Computed values

SevenNet-0 (machine-learned potential) predicts that Se substituting for S (site 4 of 4) in NbWMo2S8 (Pmm2) (1 in 16) (remark: doubtful: it includes the strain energy of another functional's geometry) has a substitution energy of 0.31 eV.

DFT-r2SCAN predicts that a substitutional O impurity at the N site (next to 6 Zr) in Hf3 N7 Zr4 (P-1) (1/14 substitution) has a substitution energy of -1.35 eV.

PET-MAD-S 1.6 (machine-learned potential) predicts that Sn substituting for P in In4PAs2Sb (P3m1) (1 in 4) has a substitution energy of 1.22 eV.

DFT-PBE gives a substitutional Sn impurity at the Al site (4-fold site) in Al3 Cs1 (F222) (1/18 substitution) a substitution energy of -0.26 eV.